First-principles data

At the r²SCAN level, a neutral palladium antisite on the indium site (PdIn) in In4Mg5Pd4 [P-1] (relative to the pure elements, supercell of 26 atoms) shows a formation energy E_f of -0.14 eV.
As measured, undoped RbSb (phase not stated) has a band gap of 0.88 eV. According to HSE06, a silicon-on-antimony substitution (SiSb) (8-fold site) in RbSb [P21/c] (1-in-16 replacement) has a calculated widest band gap in the vicinity of the Fermi level of 0.810 eV, a calculated highest occupied to lowest unoccupied eigenvalue gap of 0.810 eV, a cell spin magnetic moment of 1 Bohr magnetons and a maximum local spin moment of 0.294 Bohr magnetons.